DFT results

CoAsO4 (C2/m), (100) plane strained biaxially by +2.4%; HSE06+D3(BJ) (remark: without LO-TO splitting); highest zone-center phonon: 700 cm⁻¹